Relaxed structures from a DFT study of a free-standing 3.1 nm thick (0001) film of Al3Ir (P63/mmc); 24 atomic layers, both faces Al-terminated and cut 1.32 Å above the next Al/Ir layer

They can include metastable forms, forms that only their symmetry keeps from distorting, and reference structures, such as a clean host or a free molecule. Many lattices were held, and may come from another functional.

A film (24 Al and 8 Ir atoms), relaxed in PBEsol:
32
Lattice="4.2693 0 0 2.1347 3.6973 0 0 0 44.7" pbc="T T F"
Al 2.135 1.232 7.574
Al 0 0 8.658
Ir 4.269 2.465 8.861
Al 2.135 1.232 10.139
Al 4.269 2.465 11.347
Al 0 0 12.676
Ir 2.135 1.232 12.688
Al 4.269 2.465 13.996
Al 2.135 1.232 15.229
Ir 4.269 2.465 16.544
Al 0 0 16.56
Al 2.135 1.232 17.875
Al 4.269 2.465 19.095
Al 0 0 20.418
Ir 2.135 1.232 20.414
Al 4.269 2.465 21.74
Al 2.135 1.232 22.96
Al 0 0 24.282
Ir 4.269 2.465 24.286
Al 2.135 1.232 25.605
Al 4.269 2.465 26.825
Al 0 0 28.14
Ir 2.135 1.232 28.156
Al 4.269 2.465 29.471
Al 2.135 1.232 30.704
Al 0 0 32.024
Ir 4.269 2.465 32.012
Al 2.135 1.232 33.353
Al 4.269 2.465 34.561
Ir 2.135 1.232 35.839
Al 0 0 36.042
Al 4.269 2.465 37.126

A film (24 Al and 8 Ir atoms), relaxed in r2SCAN:
32
Lattice="4.2693 0 0 2.1347 3.6973 0 0 0 44.7" pbc="T T F"
Al 2.135 1.232 7.579
Al 0 0 8.631
Ir 4.269 2.465 8.871
Al 2.135 1.232 10.134
Al 4.269 2.465 11.349
Al 0 0 12.669
Ir 2.135 1.232 12.694
Al 4.269 2.465 13.989
Al 2.135 1.232 15.238
Ir 4.269 2.465 16.547
Al 0 0 16.558
Al 2.135 1.232 17.868
Al 4.269 2.465 19.103
Al 0 0 20.421
Ir 2.135 1.232 20.415
Al 4.269 2.465 21.734
Al 2.135 1.232 22.966
Al 0 0 24.279
Ir 4.269 2.465 24.285
Al 2.135 1.232 25.597
Al 4.269 2.465 26.832
Al 0 0 28.142
Ir 2.135 1.232 28.153
Al 4.269 2.465 29.462
Al 2.135 1.232 30.711
Al 0 0 32.031
Ir 4.269 2.465 32.006
Al 2.135 1.232 33.351
Al 4.269 2.465 34.566
Ir 2.135 1.232 35.829
Al 0 0 36.069
Al 4.269 2.465 37.121

A film (24 Al and 8 Ir atoms, net moment 1.1 μB), relaxed in r2SCAN:
32
Lattice="4.2693 0 0 2.1347 3.6973 0 0 0 44.7" pbc="T T F"
Al 2.135 1.232 7.557
Al 0 0 8.633
Ir 4.269 2.465 8.872
Al 2.135 1.232 10.125
Al 4.269 2.465 11.346
Al 0 0 12.664
Ir 2.135 1.232 12.702
Al 4.269 2.465 13.986
Al 2.135 1.232 15.238
Al 0 0 16.56
Ir 4.269 2.465 16.551
Al 2.135 1.232 17.868
Al 4.269 2.465 19.103
Al 0 0 20.424
Ir 2.135 1.232 20.416
Al 4.269 2.465 21.735
Al 2.135 1.232 22.965
Al 0 0 24.276
Ir 4.269 2.465 24.284
Al 2.135 1.232 25.597
Al 4.269 2.465 26.832
Al 0 0 28.14
Ir 2.135 1.232 28.149
Al 4.269 2.465 29.462
Al 2.135 1.232 30.714
Al 0 0 32.036
Ir 4.269 2.465 31.998
Al 2.135 1.232 33.354
Al 4.269 2.465 34.575
Ir 2.135 1.232 35.828
Al 0 0 36.067
Al 4.269 2.465 37.143
